Calculated properties

r2SCAN run on Σ9 (221)[1-10] symmetric tilt grain boundary in face-centred cubic Al with Pb replacing Al at the boundary, one Pb atom per 0.48 nm² of boundary, pulled along its normal at 0 K with the lateral lattice held, 80-site bicrystal 5.6 Å across at its narrowest with boundaries 14 Å apart, strain counted from the clean bicrystal's length, tension positive (remark: not fully relaxed; a rearranged structure's, as it has already given way in part) finished: normal stress σ at a strain of 21% = 3.5 GPa
r2SCAN run on Σ43 (335)[1-10] symmetric tilt grain boundary in fcc Cu, pulled along its normal at 0 K with the lateral lattice held, 44-site bicrystal 2.5 Å across at its narrowest with boundaries 12 Å apart, 450 eV cutoff, strain counted from the clean bicrystal's length, tension positive (remark: the cell's two boundaries interact; not fully relaxed) finished: normal stress σ at a strain of 17.25% = 12.2 GPa, normal stress σ at a strain of 18% = 10.6 GPa